Calculations on W_Pb in rhombohedral PZT 50/50 (R3m, rhombohedral) (lattice site of multiplicity 3 and Wyckoff letter a, bonded to 9 O, bond lengths averaging 2.77 Å) with DD-RSH-CAM (remark: spin-orbit coupling matters here, and is left out; less sure for a partly filled d or f shell) yield an ε(+2/0) − Ev of 3.16 eV, an Ec − ε(+2/0) of 1.23 eV, an ε(0/−3) − Ev of 3.27 eV, an Ec − ε(0/−3) of 1.11 eV, an ε(−3/−4) − Ev of 4.03 eV and an Ec − ε(−3/−4) of 0.36 eV.

Calculations on the reaction Ni(iPr-dad)* → Ni* + iPr-dad* on Al/Ni-terminated NiAl(110) (iPr-dad: 1,4-diisopropyl-1,4-diazabutadiene) with r2SCAN+rVV10//rev-vdW-DF2 (remark: the same calculation in rev-vdW-DF2 missed its lab check; only an estimate, as no saddle converged) yield an activation barrier relative to the adsorbed reactant of 0.40 eV.

With r²SCAN, we obtain for a Zn atom (bonded to 5 O; 3.68 Å from the defect) at interstitial H (charge +1; as a hydroxyl; nearest metals Ga at 2.4 Å, In at 2.6 Å, In at 2.6 Å, In at 2.9 Å and Ga at 3.2 Å) in In-Ga-Zn oxide (amorphous, 4:1:1 metal atomic ratio) (remark: not checked against measurements; a learned potential made the glass; without the cell's charged background, about 0.2 eV higher per unit of positive charge; with the core hole its sign may differ) a Zn 1s BE shift (initial state only) vs. mean Zn BE of the defect-free film of -0.12 eV and an initial-state Zn 1s core-level shift (CLS) from the same atom's binding energy in the pristine structure of 0.00 eV.

With rev-vdW-DF2, we obtain for Ag in place of one Si atom 4.9 Å below the Ni/Si-terminated NiSi(111) surface (axes b < a < c) (remark: this method missed its lab check on pure metals) a substitution energy of Ag for Si relative to bulk Ag and bulk Si of 1.87 eV.

Calculations on polar orthorhombic (Pca21) Hf0.25Zr0.75O2 with Gd on 12.5% of the cation sites and compensating vacancies on 3.12% of the O sites (stress-free, one quasi-random Zr21Hf7Gd4O62 cell) with HSE06 (remark: not checked against measurements; the polar phase is strongly distorted; a more distorted form of the stress-free polar phase is lower; 4f levels left out) yield a computed energy band gap (counting any defect levels) of 5.21 eV.

With ωB97X-D3(BJ), we obtain for gaseous BFCl⁻ (singlet, anion of: chlorofluoroboron) a B–F separation of 1.346 Å, a B–Cl separation of 2.069 Å and an angle between the B–Cl and B–F bonds of 102 degrees.

With PBE0-D3(BJ), we obtain for gaseous [ZnCl(NEtMe)]2 a dipole moment of the molecule, μ of 0.00 D, a HOMO level of -7.03 eV, a computed HOMO-LUMO separation of 6.38 eV, a ZPE of 589.8 kJ/mol, a S⦵(298 K) of 568 J/(mol K) and an ω of the strongest IR band (harmonic) of 2998 cm⁻¹.

Calculations on Cu3Au-type Ir3Sc ((110) single crystal, in-plane transport perpendicular to [001], fully diffuse surface scattering (p = 0)) with r2SCAN + a Boltzmann size-effect model (remark: not checked against measurements; its bulk resistivity comes from a calculation that missed its lab check) yield a square-wire resistivity at 295 K and 5 nm linewidth of 34.1 μΩ-cm, a square-wire resistivity at 295 K and 10 nm linewidth of 27.6 μΩ-cm and a square-wire resistivity at 295 K and 20 nm linewidth of 24.3 μΩ-cm.